1. CaCu4In (space group F-43m), Sr substituting for Ca, 1 in 4: r²SCAN+SOC DOS within ~0.4 eV of EF 0.417 states/eV per atom
2. AuSe6Br2 (space group P-1, triclinic), neutral Au self-interstitial, supercell of 27 atoms: HISS (remark: doubtful: the average over energy may be far from the value at the Fermi level itself, and can even change the other way) DOS within ~0.4 eV of EF 0.204 states/eV per atom
3. InPdPtY (space group P-3m1, trigonal): AM05 DOS within ~0.4 eV of EF 0.522 states/eV per atom
4. UPd5Al2 (space group I4/mmm), Sn substituting for Al, 25% Sn: DFT-PBEsol DOS within ~0.4 eV of EF 1.012 states/eV per atom, spin polarization near the Fermi level 74.10 %, total spin moment per cell 4.316 μ_B, largest on-site spin moment 1.948 μ_B
5. In2Ag5Au (space group Pbam, orthorhombic), Li substituting for Ag (site 3 of 3), 1 in every 20 substituted: DFT-PBEsol DOS within ~0.4 eV of EF 0.286 states/eV per atom
6. americium antimonide (AmSb) (space group R-3m, rhombohedral): MS-PBEl DOS within ~0.4 eV of EF 2.348 states/eV per atom, largest on-site spin moment 6.488 μ_B
7. AuPt5Mg6 (space group P2/m, monoclinic), Sn substituting for Mg (next to 2 Au, 4 Mg and 6 Pt), 1 in every 12 substituted: hybrid DFT (HSE06) DOS within ~0.4 eV of EF 0.220 states/eV per atom
8. tin telluride (SnTe) (space group P-3m1, trigonal), neutral Sn vacancy defect, supercell of 36 atoms: DFT (r2SCAN) DOS within ~0.4 eV of EF 0.219 states/eV per atom
9. Ti3SiGe2 (space group P63/mmc): hybrid DFT (HSE06) DOS within ~0.4 eV of EF 0.242 states/eV per atom
10. AgWSr2O6 (space group C2/m, monoclinic): HSEsol DOS within ~0.4 eV of EF 0.192 states/eV per atom
11. Zn4MoZr (space group F-43m, cubic), Nb substituting for Mo, 1 in every 4 substituted: DFT (LDA) DOS within ~0.4 eV of EF 0.767 states/eV per atom
12. Bi4AuPd2 (space group R-3m, rhombohedral), neutral Pd antisite on the Au site, supercell of 28 atoms: optPBE-vdW DOS within ~0.4 eV of EF 0.468 states/eV per atom
13. Al8IrHf2 (space group P4/mmm, tetragonal): DFT (LDA) DOS within ~0.4 eV of EF 0.366 states/eV per atom
14. Pd5CuSn2 (space group Pbam): DFT (r2SCAN) DOS within ~0.4 eV of EF 0.355 states/eV per atom
15. Cu2RuBa3O9 (space group P-3m1, trigonal), neutral O vacancy defect (next to 2 Cu), supercell of 30 atoms: DFT-PBEsol DOS within ~0.4 eV of EF 0.495 states/eV per atom, spin polarization near the Fermi level 33.27 %, total spin moment per cell 3.072 μ_B, largest on-site spin moment 0.777 μ_B
16. rubidium hexachlorotechnetate(IV) (Rb2TcCl6) (space group Fm-3m, cubic), S substituting for Cl, 1 in every 24 substituted: DFT (r2SCAN) DOS within ~0.4 eV of EF 0.758 states/eV per atom